Calculated properties

HF-promoted aqueous Si–F hydrolysis in SiH(SiH₃)₂–F (a model cluster for Si after halogen etching), reactants plus 3 explicit H2O, etchant conc. 1 M, direct non-adduct route
functional: DLPNO-CCSD(T)/CBS//B3LYP-D4 plus ωB97M-V/SMD solvation
remark: this method missed its lab check; the change with temperature is unreliable
log10 of the Eyring rate constant per bond (s⁻¹) at 80 °C and 1 M etchant: -1.5

aqueous cleavage of the Si-Si bond of SiH(NH2)2-SiH3 (a cluster model of silicon-rich nitride) by HF2⁻, 3 added explicit waters, c(etchant) = 1 mol/L, along the associative path
functional: LC-ωPBE-D3(BJ)/SMD//B3LYP-D4
remark: this method missed its lab check; the change with temperature is unreliable; probably overstates the barrier, as another protonated group would leave first
log10 of the Eyring rate constant per bond (s⁻¹) at 80 °C and 1 M etchant: 2.0

hydrolytic cleavage of the Si–O bond in aqueous Si(OH)₃-OH, model with 3 extra explicit waters, reacting associatively in pure water
functional: DLPNO-CCSD(T)/CBS//B3LYP-D4 plus ωB97M-V/SMD solvation
remark: this method missed its lab check; the change with temperature is unreliable
per-bond log10 TST rate (rate in s⁻¹) in water alone at T = 80 °C: -3.7
per-bond log10 TST rate (rate in s⁻¹) in water alone at T = 160 °C: -2.5

the aqueous cleavage of the Ge-H bond of Ge(SiH3)(OH)2-H (a cluster model of SiGe) by OH⁻, 3 further explicit waters, etchant at 1 mol/L, associative path
functional: ωB97M-V/C-PCM//B3LYP-D4
remark: this method missed its lab check; the change with temperature is unreliable; ωB97M-V's barriers for Ge and SiGe are far above those from measured etch rates
log10 of the Eyring rate constant per bond (s⁻¹) at 80 °C and 1 M etchant: -0.3

the aqueous cleavage of the Sn-O bond of Sn(OH)3-OSn(OH)3 (a cluster model of SnO2) by HBr, 3 further explicit waters, etchant at 1 mol/L, its parts already together, a path on which the metal first binds the new group
functional: PBE0-D3(BJ)/SMD//B3LYP-D4
remark: this method missed its lab check; the change with temperature is unreliable; the metal has fewer neighbors than in many solids, so may react far more easily than its film; the metal may hold too few waters; ωB97M-V's barriers on metals are below measured ones; forms with a further bridge, which can be much lower, were left out
log10 of the pseudo-first-order Eyring rate constant per bond in s⁻¹ at 80 °C and 1 mol/L preassociated etchant: 6.2

Si-Ge bond oxidation in an aqueous medium with HO₂⁻ as the oxidant (SiGe represented by a SiF₃-GeH₃ cluster), 1 M etchant, +3 explicit H2O, multi-step oxidation
functional: LC-ωPBE-D3(BJ)/SMD//B3LYP-D4
remark: this method missed its lab check; the change with temperature is unreliable; ωB97M-V's barriers for Ge and SiGe are far above those from measured etch rates
log10 of the Eyring rate constant per bond (s⁻¹) at 80 °C and 1 M etchant: 3.6

cleavage of the Si–N bond of the silicon nitride cluster model Si(OH)₃-NH₂ by HCl in aqueous solution, 1 M pre-complexed etchant, +3 explicit H2O, associative route
functional: DLPNO-CCSD(T)/CBS//B3LYP-D4 plus ωB97M-V/SMD solvation
remark: this method missed its lab check; the change with temperature is unreliable; ωB97M-V's Si-N barriers are far below those from measured etch rates
log10 of the pseudo-first-order Eyring rate constant per bond in s⁻¹ at 80 °C and 1 mol/L preassociated etchant: 6.5

aqueous Si-O scission with OH⁻ as the etching species (SiF₃-OSi(OH)F₂ cluster for SiO₂), 3 added explicit waters, c(etchant) = 1 mol/L, along the associative path
functional: r2SCAN-D4/SMD//B3LYP-D4
remark: this method missed its lab check; the change with temperature is unreliable
log10 of the Eyring rate constant per bond (s⁻¹) at 80 °C and 1 M etchant: 4.6

aqueous-phase rupture of the Si–O linkage by the OH⁻ ion in tin silicate modeled as the cluster Si(OH)₃-OSn(OH)₃, 3 added explicit waters, c(etchant) = 1 mol/L, along the associative path
functional: PBE0-D3(BJ)/SMD//B3LYP-D4
remark: this method missed its lab check; the change with temperature is unreliable; the metal has fewer neighbors than in many solids, so may react far more easily than its film; the metal may hold too few waters; forms with a further bridge, which can be much lower, were left out
log10 of the Eyring rate constant per bond (s⁻¹) at 80 °C and 1 M etchant: -1.5

H₂SO₄-promoted Si–O hydrolysis in water of Si(CH₃)₃-OSiH₃ (a cluster model of low-k organosilicate glass), 1 M pre-complexed etchant, +3 explicit H2O, associative route
functional: LC-ωPBE-D3(BJ)/SMD//B3LYP-D4
remark: this method missed its lab check; the change with temperature is unreliable
log10 of the pseudo-first-order Eyring rate constant per bond in s⁻¹ at 80 °C and 1 mol/L preassociated etchant: -2.1
log10 of the pseudo-first-order Eyring rate constant per bond in s⁻¹ at 160 °C and 1 mol/L preassociated etchant: -0.9

the aqueous cleavage of the Ge-Si bond of Ge(OH)2F-SiH3 (a cluster model of SiGe) by OH⁻, 3 further explicit waters, etchant at 1 mol/L, associative path
functional: PBE0-D3(BJ)/SMD//B3LYP-D4
remark: this method missed its lab check; the change with temperature is unreliable; ωB97M-V's barriers for Ge and SiGe are far above those from measured etch rates
log10 of the Eyring rate constant per bond (s⁻¹) at 80 °C and 1 M etchant: -3.0

aqueous cleavage of the Ga-O bond of Ga(OH)2(H2O)-OIn(OH)2(H2O) (a cluster model of an oxide of In, Ga, Zn or Sn, such as IGZO or ITO) by HF with H3O⁺, 3 more waters included explicitly, 1 mol dm⁻³ etchant with its components already associated, metal first takes up the new ligand
functional: PBE0-D3(BJ)/SMD//B3LYP-D4
remark: this method missed its lab check; the change with temperature is unreliable; the metal has fewer neighbors than in many solids, so may react far more easily than its film; the metal may hold too few waters; ωB97M-V's barriers on metals are below measured ones; forms with a further bridge, which can be much lower, were left out
log10 of the pseudo-first-order Eyring rate constant per bond in s⁻¹ at 80 °C and 1 mol/L preassociated etchant: 5.7